Computed values

- Ga-on-As substitution close to the Al<sub>2</sub>O<sub>3</sub>/In<sub>0.5</sub>Ga<sub>0.5</sub>As(001) interface, In<sub>0.5</sub>Ga<sub>0.5</sub>As cation-terminated, 4.7 Å into the In0.5Ga0.5As from interface 2, the lower cation-terminated (001) face of In0.5Ga0.5As against Al2O3, at a site bonded to 2 Ga + 2 In: r²SCAN (remark: one site in one model; not converged with the cell's size; the same calculation in HSE06 missed its lab check) effective U for charge state +1 0.23 eV, effective U for charge state 0 0.35 eV, effective U for charge state -1 0.38 eV
- interstitial H near the interface of nitrided SiO2 on the polar faces of 4H-SiC, 0.2 Å into the amorphous SiO2 from interface 2, the C face, (000-1), of 4H-SiC against nitrided SiO2, bonded to 1 N at charge +1, bonded to 1 C at charge -1: HSE06 (remark: one site in one model; includes a wider rearrangement of the stack; its rebonding leaves an atom further out short of a bond; this method missed its lab check) effective U for charge state 0 -0.29 eV
- Ga vacancy (V_Ga) near the heterojunction of pseudomorphic In<sub>0.5</sub>Ga<sub>0.5</sub>As with InP(001), 8.1 Å into the In0.5Ga0.5As from interface 1, at a site bonded to 4 As: HISS (remark: one site in one model; a broken-symmetry spin state; the same calculation in HSE06 missed its lab check) effective U for charge state -2 0.27 eV
- interstitial O near the interface of amorphous SiO<sub>2</sub> on amorphous InGaZnO<sub>4</sub> (model 2), 0.4 Å into the amorphous SiO2 from interface 2, bonded to 2 O at charge +2, bonded to 1 Si + 2 Zn at charge -2: r²SCAN (remark: one site in one model; includes a wider rearrangement of the stack; the same calculation in HSE06 missed its lab check) effective U for charge state 0 0.03 eV